Au1 Ge1 La1 Zn2 [No. 42]; r²SCAN; volume: 20.2 Å3/atom
Zn6Te5S [Cm], +2% biaxial strain in the (001) plane, other dimensions held; r²SCAN+D3(BJ) (remark: without LO-TO splitting); ω_max(Γ): 264 1/cm
Al1 Mo1 Ti2 [No. 225]; PET-OMat-S (machine-learned potential); lowest zone-centre optic mode frequency (negative when imaginary): 166.6 1/cm
CaLa2GeN [P4/mmm], on the lattice of CaLa2SnN; PET-MAD-S 1.6 (machine-learned potential); lowest zone-centre optic mode frequency (negative when imaginary): 53.39 1/cm
Ba2 O5 Y2 [No. 12]; PET-OMAD-S (machine-learned potential); volume: 17.0 Å3/atom
As3 Ga5 In1 Sb3 [No. 156]; r²SCAN; formation energy from the elements: -0.30 eV/atom
C1 Ge1 Pb1 Si8 Sn1 [No. 1]; r²SCAN; density: 4.261 g cm⁻³; average nearest-neighbor distance ⟨dNN⟩: 2.232 Å; lattice constant a: 6.707 Å; b lattice parameter: 6.714 Å; cell parameter along the c axis: 6.716 Å; mean separation ⟨d⟩ between germanium and its 4 closest neighbors: 2.476 Å
Ag2CuSbSe4 [I-4]; PET-MAD-S 1.6 (machine-learned potential); lowest zone-centre optic mode frequency (negative when imaginary): 15.08 1/cm
InGa5BAs7 [R3m], -3% uniaxial strain along [0001]; HSE06; computed bandgap: 0.16 eV
PbSi3CGe3 [Pmm2]; SCAN; formation energy from the elements: 0.29 eV/atom
Al1 B2 N3 [No. 119], under an applied pressure of 3 GPa; LAK; volume: 7.3 Å3/atom
Br1 Ca2 Sb1 [No. 123]; AM05; lowest zone-centre optic mode frequency (negative when imaginary): 54.94 1/cm